Pb2Pt2SSe3 in P4mm / DFT (PBEsol) / density: 10.16 g/cm³ / mean nearest-neighbour (NN) spacing: 2.526 Å / unit-cell edge length a: 3.754 Å / unit cell dimension c: 12.45 Å / avg. NN distance at the Pt site (6 neighbors): 2.580 Å
CsNiF3 in Pm-3m / hybrid DFT (HSE06) (remark: not the ground state) / density: 5.533 g/cm³ / mean nearest-neighbour (NN) spacing: 2.279 Å / unit-cell edge length a: 4.210 Å / avg. NN distance at the Ni site (4 neighbors): 2.105 Å